Formula; System; Theory; Remark; Result
substrate-free HfO2 film with a thickness of 6 cation layers, cut parallel to the (001) plane of the polar Pca21 crystal; polar axis c, 1×2 cell, with 2 × (OH⁻ added on the positive face and H⁺ added on the negative face), doped with 1 N for O and 1 F for O per 52 Å² cell, dopants in the outermost cation layer at the polarization's positive face; r²SCAN+rVV10; "not checked against measurements; includes a lasting rearrangement of the host; sensitive to the arrangement of H"; dopant-induced shift in the vacuum-level step ΔE_vac (P+ surface minus P− surface) -0.25 eV
substrate-free HfO2 film with a thickness of 6 cation layers, cut parallel to the (001) plane of the polar Pca21 crystal; polar axis along c, 1×2 supercell (52 Å²) with 2 OH⁻ adsorbed on the positive surface and 2 H⁺ on the negative surface, 2 La substituting for Hf and 1 oxygen vacancy, dopants in the outermost cation layer of the negative polar surface; PBEsol on r²SCAN+rVV10 geometries; "not checked against measurements; includes a lasting rearrangement of the host; sensitive to the arrangement of H"; dopant-induced shift in the vacuum-level step ΔE_vac (P+ surface minus P− surface) 0.41 eV
a free-standing (001) film of 6 cation layers cut from polar orthorhombic (Pca21) Hf0.5Zr0.5O2; polar axis c, Hf and Zr in alternate planes, 1×2 cell, with 2 × (OH⁻ added on the positive face and H⁺ added on the negative face), doped with 2 Gd for Hf and 1 O vacancy per 53 Å² cell, dopants in the outermost cation layer at the polarization's negative face; r²SCAN+rVV10; "not checked against measurements; sensitive to the arrangement of H"; dopant-induced shift in the vacuum-level step ΔE_vac (P+ surface minus P− surface) -0.44 eV
substrate-free Hf0.5Zr0.5O2 film with a thickness of 6 cation layers, cut parallel to the (001) plane of the polar Pca21 crystal; polar axis c, Hf and Zr in alternate planes, 1×2 cell, with 2 × (OH⁻ added on the positive face and H⁺ added on the negative face), doped with 1 La for Hf and 1 interstitial H per 53 Å² cell, dopants in the middle layers; r²SCAN+rVV10; "not checked against measurements; includes a lasting rearrangement of the host; sensitive to the arrangement of H; its sign can depend on which middle layer the dopants took"; dopant-induced shift in the vacuum-level step ΔE_vac (P+ surface minus P− surface) -0.99 eV
substrate-free HfO2 film with a thickness of 6 cation layers, cut parallel to the (001) plane of the polar Pca21 crystal; polar axis c, 1×2 cell, with 2 × (OH⁻ added on the positive face and H⁺ added on the negative face), doped with 1 Nb for Hf and 1 N for O per 52 Å² cell, dopants in the outermost cation layer at the polarization's negative face; LDA on r²SCAN+rVV10 geometries; "not checked against measurements; sensitive to the arrangement of H"; dopant-induced shift in the vacuum-level step ΔE_vac (P+ surface minus P− surface) -1.27 eV
a free-standing (001) film of 6 cation layers cut from polar orthorhombic (Pca21) ZrO2; polar axis c, 1×2 cell, with 2 × (OH⁻ added on the positive face and H⁺ added on the negative face), doped with 1 Si for Zr per 53 Å² cell, dopants in the middle layers; r²SCAN+rVV10; "not checked against measurements; sensitive to the arrangement of H; its sign can depend on which middle layer the dopants took"; dopant-induced shift in the vacuum-level step ΔE_vac (P+ surface minus P− surface) 0.95 eV
substrate-free HfO2 film with a thickness of 6 cation layers, cut parallel to the (001) plane of the polar Pca21 crystal; polar axis c, 1×2 cell, with 2 × (OH⁻ added on the positive face and H⁺ added on the negative face), doped with 1 Ti for Hf per 52 Å² cell, dopants in the middle layers; LDA on r²SCAN+rVV10 geometries; "not checked against measurements; sensitive to the arrangement of H; its sign can depend on which middle layer the dopants took"; dopant-induced shift in the vacuum-level step ΔE_vac (P+ surface minus P− surface) -0.01 eV
substrate-free HfO2 film with a thickness of 6 cation layers, cut parallel to the (001) plane of the polar Pca21 crystal; polar axis [001], 1×2 slab with 2 OH⁻ added to the positively poled face and 2 H⁺ to the negatively poled face, 1 Hf replaced by Be and 1 O removed per 52 Å² cell, Be in the outermost cation layer of the positively poled face; PBEsol on r²SCAN+rVV10 geometries; "not checked against measurements; includes a lasting rearrangement of the host; sensitive to the arrangement of H"; dopant-induced shift in the vacuum-level step ΔE_vac (P+ surface minus P− surface) 0.19 eV
a free-standing (001) film of 6 cation layers cut from polar orthorhombic (Pca21) HfO2; polar axis c, 1×2 cell, with 2 × (OH⁻ added on the positive face and H⁺ added on the negative face), doped with 2 Al for Hf and 1 O vacancy per 52 Å² cell, dopants in the outermost cation layer at the polarization's positive face; PBEsol on r²SCAN+rVV10 geometries; "not checked against measurements; includes a lasting rearrangement of the host; sensitive to the arrangement of H"; dopant-induced shift in the vacuum-level step ΔE_vac (P+ surface minus P− surface) -0.95 eV
substrate-free HfO2 film with a thickness of 6 cation layers, cut parallel to the (001) plane of the polar Pca21 crystal; polar direction [001], 1×2 periodicity, 2 each of OH⁻/H⁺ adsorbed on the positive/negative surface, 2 Hf-site Dy and 1 V_O, all per 52 Å² cell, dopants in the film's center; PBEsol on r²SCAN+rVV10 geometries; "not checked against measurements; the doped film is only metastable; sensitive to the arrangement of H; its sign can depend on which middle layer the dopants took"; dopant-induced shift in the vacuum-level step ΔE_vac (P+ surface minus P− surface) -1.38 eV
substrate-free ZrO2 film with a thickness of 6 cation layers, cut parallel to the (001) plane of the polar Pca21 crystal; polar axis c, 1×2 cell, with 2 × (OH⁻ added on the positive face and H⁺ added on the negative face), doped with 1 Al for Zr and 1 interstitial H per 53 Å² cell, dopants in the middle layers; r²SCAN+rVV10; "not checked against measurements; sensitive to the arrangement of H; its sign can depend on which middle layer the dopants took"; dopant-induced shift in the vacuum-level step ΔE_vac (P+ surface minus P− surface) 0.14 eV
substrate-free Hf0.5Zr0.5O2 film with a thickness of 6 cation layers, cut parallel to the (001) plane of the polar Pca21 crystal; polar axis c, Hf and Zr in alternate planes, 1×2 cell, with 2 × (OH⁻ added on the positive face and H⁺ added on the negative face), doped with 2 N for O and 1 O vacancy per 53 Å² cell, dopants in the outermost cation layer at the polarization's negative face; LDA on r²SCAN+rVV10 geometries; "not checked against measurements; includes a lasting rearrangement of the host; sensitive to the arrangement of H"; dopant-induced shift in the vacuum-level step ΔE_vac (P+ surface minus P− surface) -1.03 eV
substrate-free HfO2 film with a thickness of 6 cation layers, cut parallel to the (001) plane of the polar Pca21 crystal; polar direction [001], 1×2 periodicity, 2 each of OH⁻/H⁺ adsorbed on the positive/negative surface, 1 Hf-site Ba and 1 V_O, all per 52 Å² cell, dopants in the film's center; r²SCAN+rVV10; "not checked against measurements; the doped film is only metastable; includes a lasting rearrangement of the host; sensitive to the arrangement of H; its sign can depend on which middle layer the dopants took"; dopant-induced shift in the vacuum-level step ΔE_vac (P+ surface minus P− surface) -0.47 eV
substrate-free HfO2 film with a thickness of 6 cation layers, cut parallel to the (001) plane of the polar Pca21 crystal; polar axis c, 1×2 cell, with 2 × (OH⁻ added on the positive face and H⁺ added on the negative face), doped with 1 Ta for Hf and 1 N for O per 52 Å² cell, dopants in the middle layers; PBEsol on r²SCAN+rVV10 geometries; "not checked against measurements; sensitive to the arrangement of H; its sign can depend on which middle layer the dopants took"; dopant-induced shift in the vacuum-level step ΔE_vac (P+ surface minus P− surface) -0.12 eV
a free-standing (001) film of 6 cation layers cut from polar orthorhombic (Pca21) HfO2; polar axis c, 1×2 cell, with 2 × (OH⁻ added on the positive face and H⁺ added on the negative face), doped with 1 Y for Hf and 1 interstitial H per 52 Å² cell, dopants in the middle layers; LDA on r²SCAN+rVV10 geometries; "not checked against measurements; includes a lasting rearrangement of the host; sensitive to the arrangement of H; its sign can depend on which middle layer the dopants took"; dopant-induced shift in the vacuum-level step ΔE_vac (P+ surface minus P− surface) -0.17 eV
a free-standing (001) film of 6 cation layers cut from polar orthorhombic (Pca21) HfO2; polar axis c, 1×2 cell, with 2 × (OH⁻ added on the positive face and H⁺ added on the negative face), doped with 1 Ce for Hf per 52 Å² cell, dopants in the middle layers; PBEsol on r²SCAN+rVV10 geometries; "not checked against measurements; includes a lasting rearrangement of the host; sensitive to the arrangement of H; its sign can depend on which middle layer the dopants took"; dopant-induced shift in the vacuum-level step ΔE_vac (P+ surface minus P− surface) 0.19 eV
substrate-free HfO2 film with a thickness of 6 cation layers, cut parallel to the (001) plane of the polar Pca21 crystal; polar axis [001], (1×2) slab, 2 OH⁻/H⁺ adsorbed on the positive/negative faces and 1 Hf-site Si per 52 Å² cell, dopants in the first cation layer of the negatively polarized face; r²SCAN on r²SCAN+rVV10 geometries; "not checked against measurements; includes a lasting rearrangement of the host; sensitive to the arrangement of H"; dopant-induced shift in the vacuum-level step ΔE_vac (P+ surface minus P− surface) -1.49 eV
substrate-free HfO2 film with a thickness of 6 cation layers, cut parallel to the (001) plane of the polar Pca21 crystal; polar axis [001], 1×2 slab with 2 OH⁻ added to the positively poled face and 2 H⁺ to the negatively poled face, 1 Hf replaced by Mg and 1 O removed per 52 Å² cell, Mg in the outermost cation layer of the positively poled face; r²SCAN on r²SCAN+rVV10 geometries; "not checked against measurements; sensitive to the arrangement of H"; dopant-induced shift in the vacuum-level step ΔE_vac (P+ surface minus P− surface) -0.24 eV
substrate-free Hf0.5Zr0.5O2 film with a thickness of 6 cation layers, cut parallel to the (001) plane of the polar Pca21 crystal; polar axis c, Hf and Zr in alternate planes, 1×2 cell, with 2 × (OH⁻ added on the positive face and H⁺ added on the negative face), doped with 1 Sr for Hf and 1 O vacancy per 53 Å² cell, dopants in the middle layers; r²SCAN on r²SCAN+rVV10 geometries; "not checked against measurements; the doped film is only metastable; sensitive to the arrangement of H; its sign can depend on which middle layer the dopants took"; dopant-induced shift in the vacuum-level step ΔE_vac (P+ surface minus P− surface) -0.41 eV
substrate-free HfO2 film with a thickness of 6 cation layers, cut parallel to the (001) plane of the polar Pca21 crystal; polar axis [001], 1×2 slab with 2 OH⁻ added to the positively poled face and 2 H⁺ to the negatively poled face, 2 Hf replaced by In and 1 O removed per 52 Å² cell, In in the outermost cation layer of the positively poled face; PBEsol on r²SCAN+rVV10 geometries; "not checked against measurements; includes a lasting rearrangement of the host; sensitive to the arrangement of H"; dopant-induced shift in the vacuum-level step ΔE_vac (P+ surface minus P− surface) 0.67 eV
substrate-free Hf0.5Zr0.5O2 film with a thickness of 6 cation layers, cut parallel to the (001) plane of the polar Pca21 crystal; polar axis c, Hf and Zr in alternate planes, 1×2 cell, with 2 × (OH⁻ added on the positive face and H⁺ added on the negative face), doped with 2 Y for Hf and 1 O vacancy per 53 Å² cell, dopants in the middle layers; PBEsol on r²SCAN+rVV10 geometries; "not checked against measurements; the doped film is only metastable; includes a lasting rearrangement of the host; sensitive to the arrangement of H; its sign can depend on which middle layer the dopants took"; dopant-induced shift in the vacuum-level step ΔE_vac (P+ surface minus P− surface) -0.72 eV
substrate-free Hf0.5Zr0.5O2 film with a thickness of 6 cation layers, cut parallel to the (100) plane of the polar Pca21 crystal; polar axis c, Hf and Zr in alternate planes, 1×2 cell, bare, doped with 1 Ge for Hf per 51 Å² cell, dopants in the middle layers; LDA on r²SCAN+rVV10 geometries; "not checked against measurements; includes the doped film's leaving its phase; its sign can depend on which middle layer the dopants took"; change in the vacuum-level step ΔE_vac due to doping (high-E_vac minus low-E_vac surface, labeled before doping) -0.11 eV
substrate-free HfO2 film with a thickness of 6 cation layers, cut parallel to the (001) plane of the polar Pca21 crystal; polar axis [001], 1×2 slab with 2 OH⁻ added to the positively poled face and 2 H⁺ to the negatively poled face, 2 Hf replaced by Lu and 1 O removed per 52 Å² cell, Lu in the outermost cation layer of the positively poled face; LDA on r²SCAN+rVV10 geometries; "not checked against measurements; includes a lasting rearrangement of the host; sensitive to the arrangement of H"; dopant-induced shift in the vacuum-level step ΔE_vac (P+ surface minus P− surface) -0.12 eV
substrate-free Hf0.5Zr0.5O2 film with a thickness of 6 cation layers, cut parallel to the (001) plane of the polar Pca21 crystal; polar axis c, Hf and Zr in alternate planes, 1×2 cell, with 2 × (OH⁻ added on the positive face and H⁺ added on the negative face), doped with 1 Ti for Hf per 53 Å² cell, dopants in the middle layers; r²SCAN+rVV10; "not checked against measurements; sensitive to the arrangement of H; its sign can depend on which middle layer the dopants took"; dopant-induced shift in the vacuum-level step ΔE_vac (P+ surface minus P− surface) 0.13 eV